Calculated properties

Compound, Space group, Case, Theory, Remark, Result
ScInN2, P3m1, -, GGA-PBE, doubtful, directional harmonic mean hole mass ⟨1/m_h*⟩⁻¹ 0.556 m₀
ordered Ga₀.₅Al₀.₅P, P3m1, -1.2% biaxial strain in the (11-20) plane, GGA-PBEsol, -, directional harmonic mean hole mass ⟨1/m_h*⟩⁻¹ 0.320 m₀
CdZn5S6, P3m1, +3% biaxial strain in the (0001) plane, GGA-PBE, -, directional harmonic mean hole mass ⟨1/m_h*⟩⁻¹ 0.519 m₀; strain-induced change in total energy 13.92 meV per atom; mean in-plane normal stress in the tension-positive convention 3.538 GPa
NbTaNa₂O₆, R3, +1% biaxial strain in the (0001) plane, AM05, doubtful, directional harmonic mean hole mass ⟨1/m_h*⟩⁻¹ 3.983 m₀